First-principles data

According to r2SCAN+U, CsPbPuI6 in No. 149 has a total magnetic moment per atom of 0.56 Bohr magnetons per atom.
At the r2SCAN+rVV10 level, C10H8CdClN3S in No. 2 shows a calculated lowest direct bandgap of 2.82 eV.
According to r2SCAN meta-GGA, NaPa(AsO4)2 in No. 119 has an average Bader volume of Na of 7.4 Å3, an average Bader volume of Pa of 14.9 Å3, an average Bader volume of As of 7.7 Å3 and an average Bader volume of O of 14.8 Å3.
According to r2SCAN meta-GGA, Nb4VRu5 in No. 123 has an unscreened intraband plasma energy of 4.94 eV, a lowest principal unscreened plasma frequency of 3.53 eV, a lowest plasmon frequency of 10.52 eV, a solar absorptance of an opaque sample of 36 %, a visible light transmission (VLT) through a 10 nm film of 12 % and a width of the photon-energy range with hyperbolic dispersion of 0.00 eV.
At the r2SCAN meta-GGA level, Ta2InC in P63/mmc shows a tantalum 5d occupation number per atom of 3.9, a band center ε_5d − E_F of occupied Ta states of -3.55 eV, an indium 5s occupation number per atom of 1.1, a band center ε_5s − E_F of occupied In states of -6.47 eV, an indium 5p occupation number per atom of 2.2 and a band center ε_5p − E_F of occupied In states of -3.86 eV.
According to r2SCAN+rVV10, KOsCl6 in C2/c has a conduction-band effective mass of 7.80 mₑ.
According to r2SCAN meta-GGA, La5NiPb3 in No. 193 has a lead 6s occupation number per atom of 1.5, a band center ε_6s − E_F of occupied Pb states of -8.34 eV, a lead 6p occupation number per atom of 3.0 and a band center ε_6p − E_F of occupied Pb states of -1.52 eV.
At the r2SCAN+rVV10 level, Ag2MnV2Te6 in No. 12 shows a tellurium 5s occupation number per atom of 1.8, a band center ε_5s − E_F of occupied Te states of -11.28 eV, a tellurium 5p occupation number per atom of 4.6 and a band center ε_5p − E_F of occupied Te states of -2.88 eV.